Computed values

| Formula | Space group | Case | Theory | Ionization potential [eV] |
|---|---|---|---|---|
| silicon phosphide | C2/m | nanosheet, 3 layers | HSE06@PBE | 5.51 |